## Ti-doped m-ZrO₂ (P21/c), 37.5 cat% Ti, zero pressure, one Zr₂₀Ti₁₂O₆₄ SQS
hybrid DFT (HSE06) results
remark: not checked against measurements
calculated band gap (counting any defect levels): 4.53 eV

## perovskite superlattice with SrTiO₃ and SrHfO₃ layered parallel to the (111) plane, sublayers of 1 and 3 cation planes, respectively, stress-free P21/c structure
DD-PBE0 on r2SCAN+rVV10 geometries results
remark: not checked against measurements
calculated band gap: 5.06 eV

## Sc-substituted AlN in the rocksalt structure (Sc cation-site fraction 27.1%), zero pressure, one Al₃₅Sc₁₃N₄₈ SQS
HSE06 on r2SCAN+rVV10 geometries results
remark: this method missed its lab check
calculated band gap (counting any defect levels): 2.80 eV

## antipolar orthorhombic (Pbca) Hf0.5Zr0.5O2 with Mg on 3.12% of the cation sites and compensating vacancies on 1.56% of the O sites, clamped to the polar phase's (001) plane at 0% biaxial strain, in its own lowest orientation, one quasi-random Zr16Hf15MgO63 cell
DFT (r2SCAN) results
remark: not checked against measurements
calculated band gap (counting any defect levels): 4.32 eV

## bilayer of α-In2Se3-type Ga2S3 (fourfold side down) in AbBcA CbBaC stacking, anion positions in capital letters, lowest atomic plane first
rev-vdW-DF2 results
remark: not checked against measurements
calculated band gap: 0.31 eV

## Al-doped polar orthorhombic Hf₀.₅Zr₀.₅O₂ (Pca2₁) with Al on 6.25% of cation sites and charge-compensating vacancies on 1.56% of O sites, in-plane lattice fixed to the polar phase's (111) plane at -2% biaxial strain, most stable orientation of this phase, one Hf₁₅Zr₁₅Al₂O₆₃ special quasirandom structure
HSE06 on r2SCAN+rVV10 geometries results
remark: not checked against measurements; the best-oriented polar phase is strongly distorted
calculated band gap (counting any defect levels): 5.27 eV

## tetragonal polymorph of Hf₀.₅Zr₀.₅O₂ (P42/nmc), zero pressure, one Hf₁₆Zr₁₆O₆₄ SQS
HSE06 on r2SCAN+rVV10 geometries results
calculated band gap: 5.95 eV

## La-substituted Al₀.₈₃Sc₀.₁₇N in the zinc blende structure, with a La cation site fraction of 16.7%, zero pressure, one Al₃₂Sc₈La₈N₄₈ SQS
HSE06 on r2SCAN+rVV10 geometries results
remark: this method missed its lab check
calculated band gap (counting any defect levels): 3.23 eV

## Hf₀.₅Zr₀.₅O₂:(Lu,Ta) in the polar Pca2₁ phase, on 6.25% and 6.25% of cation sites respectively, σ = 0, Hf₁₄Zr₁₄Lu₂Ta₂O₆₄ SQS (one configuration), homogeneous P reversal through Pbcm, O anions traversing the metal planes
HSE06 on r2SCAN+rVV10 geometries results
calculated band gap (at the transition state): 5.24 eV

## monoclinic (P21/c) ZrO2 with N on 3.12% of the anion sites and H on 3.12% of the anion sites, Zr₃₂O₆₀N₂H₂ periodic cell, no epitaxial constraint, relaxed lattice
hybrid DFT (HSE06) results
remark: not checked against measurements
calculated band gap (counting any defect levels): 4.83 eV

## 3R-type bilayer BN with stacking sequence Ab-Bc, out-of-plane pressure of 1 GPa, stacking labeled bottom to top, anions in uppercase
HSE06 on r2SCAN+rVV10 geometries results
remark: not checked against measurements; the conduction edge is a shallow state that may depend on the vacuum's width
calculated band gap: 5.76 eV

## Ruddlesden-Popper-type Sr₄Ti₃O₁₀ with 1 La and 1 Al substituting for Sr and Ti, respectively, per 2 formula units, most stable configuration found, fully relaxed cell, C2 symmetry
DD-PBE0 on r2SCAN+rVV10 geometries results
remark: not checked against measurements
calculated band gap: 3.52 eV

## w-Al₀.₈₃Sc₀.₁₇N with mutually compensating cation and nitrogen vacancies (2.08% and 2.08% of the respective sublattices), fully relaxed, one Al₃₉Sc₈N₄₇ SQS, uniform switching through the layered hexagonal (P6_3/mmc) structure
HSE06 on r2SCAN+rVV10 geometries results
calculated band gap (at the transition state): 2.24 eV

## Y-doped polar orthorhombic Hf₀.₅Zr₀.₅O₂ (Pca2₁) with Y on 6.25% of cation sites and charge-compensating vacancies on 1.56% of O sites, (111) layer biaxially strained by -1%, one Hf₁₅Zr₁₅Y₂O₆₃ quasirandom cell, no configurational averaging
HSE06 on r2SCAN+rVV10 geometries results
remark: not checked against measurements
calculated band gap (counting any defect levels): 4.88 eV

## rock-salt MgO with 4 Be for Mg in 16 formula units, one quasi-random cell, stress-free, space group P1
HSE06 on r2SCAN+rVV10 geometries results
remark: not checked against measurements
calculated band gap: 6.49 eV

## polar orthorhombic (Pca21) HfO2 with Ca on 3.12% of the cation sites and compensating vacancies on 1.56% of the O sites, clamped to the polar phase's (111) plane at +1% biaxial strain, in its own lowest orientation, one quasi-random Hf31CaO63 cell
r2SCAN+rVV10 results
remark: not checked against measurements
calculated band gap (counting any defect levels): 4.05 eV

## scandium-doped wurtzite AlN (27.1% of cation sites), (0001) layer biaxially strained by 0%, one Al₃₅Sc₁₃N₄₈ quasirandom cell, no configurational averaging
HSE06 on r2SCAN+rVV10 geometries results
remark: this method missed its lab check
calculated band gap (counting any defect levels): 4.79 eV

## rock salt Al0.83Sc0.17N with Ga on 50% of the cation sites, stress-free, one quasi-random Ga24Al16Sc8N48 cell
HSE06 on r2SCAN+rVV10 geometries results
remark: this method missed its lab check
calculated band gap (counting any defect levels): 3.24 eV

## the 180° domain wall on (11-20) in R3c LiTaO3, the Y wall, at +2% biaxial strain across the polar axis
HSE06 on r2SCAN+rVV10 geometries results
remark: not checked against measurements
calculated band gap (of a single domain, on the supercell's k-mesh): 5.36 eV
calculated band gap (with the walls, on the supercell's k-mesh): 5.03 eV
valence band edge relative to a single domain's: 0.06 eV
conduction band edge relative to a single domain's: -0.27 eV

## rocksalt GaN co-doped with 4.17% Mg on the cation sublattice and 4.17% O on the anion sublattice, zero pressure, one Ga₄₆Mg₂N₄₆O₂ SQS
HSE06 on r2SCAN+rVV10 geometries results
remark: this method missed its lab check
calculated band gap (counting any defect levels): 2.00 eV

## Sn-doped m-Hf₀.₅Zr₀.₅O₂ (P21/c), 6.25 cat% Sn, in-plane lattice fixed to the polar phase's (001) plane at -2% biaxial strain, most stable orientation of this phase, one Hf₁₅Zr₁₅Sn₂O₆₄ special quasirandom structure
DFT (r2SCAN) results
remark: not checked against measurements
calculated band gap (counting any defect levels): 4.26 eV

## scandium-doped wurtzite AlN (8.33% of cation sites), (0001) layer biaxially strained by +1%, one Al₄₄Sc₄N₄₈ quasirandom cell, no configurational averaging
DFT (LDA) results
remark: the same calculation in HSE06 missed its lab check
calculated band gap (counting any defect levels): 3.94 eV

## rutile TiO2 with 1 Al for Ti and 1 F for O in 8 formula units, lowest arrangement found, (110) film clamped to the lattice of SnO2, space group P1
HSE06 on r2SCAN+rVV10 geometries results
remark: not checked against measurements
calculated band gap: 3.88 eV

## perovskite-phase SrTiO₃ with Ba occupying 1 of the Sr sites in 4 formula units, stress-free, space group Pm
HSE06 on r2SCAN+rVV10 geometries results
remark: not checked against measurements; a lower form of the perovskite cell exists
calculated band gap: 3.49 eV